Compound & Symmetry & Functional & Remark & Result \\
\hline
orthorhombic Ca₂Si & - & r2SCAN with the gap of HSE06, with independent particles & - & imaginary part of the film's refractive index at 248 nm 2.05; thin-film refractive index (n) at λ = 248 nm 1.19 \\
CaCoF6 & R-3 & r2SCAN+U & - & atomic volume 13 Å^3/atom \\
CaMg₂Bi₂ & No. 164 & HSE06 & - & calculated electronic band gap 1.1 eV \\
MnCo₂Ga₄ & No. 123 & r²SCAN & the magnetic order is undecided & net spin moment 0.0 μ_B/atom \\
NaAuBi & No. 216 & r²SCAN & - & volumetric mass density 9.23 g/cm³; E_hull (compound itself excluded from the hull) 19 meV/atom; E_coh 2.56 eV per atom; electronic DOS g(E_F) 0.45 per eV per atom \\
CrTiO₄(SO₄) & No. 143 & r2SCAN+U & - & enthalpy of formation -2.0 eV per atom \\
GaAlSb₂ & No. 160 & Boltzmann equation in r2SCAN+rVV10 & - & off-diagonal share of the lattice thermal conductivity at 300 K from r2SCAN Boltzmann transport 0.13 %; ratio of maximum to minimum directional lattice thermal conductivity at 300 K from the Boltzmann transport equation with the r2SCAN functional 1.09; lattice thermal conductivity along the least conductive direction at 300 K (BTE, r2SCAN) 38.05 W/(m·K); mean relative phonon linewidth at 300 K (BTE, r2SCAN) 0.39 %; average lattice thermal conductivity at 300 K from the Boltzmann transport equation with r2SCAN 40.24 W/(m·K) \\
Cu₂HgSiSe₃S & No. 8 & r2SCAN+rVV10 & - & atomic volume 21 Å^3/atom \\
LaSnO & No. 129 & r²SCAN & - & volumetric mass density 6.42 g/cm³; E_hull (compound itself excluded from the hull) -61 meV/atom; electronic DOS g(E_F) 0.21 per eV per atom \\
SrZrGeO₅ & No. 15 & r²SCAN & - & net spin moment 0.0 μ_B/atom \\
B2 VFe(210) surface & - & r²SCAN & - & surface energy per unit area 2.7 J m-2 \\
NaGd₄S₅ & No. 71 & r²SCAN & - & atomic volume 22 Å^3/atom \\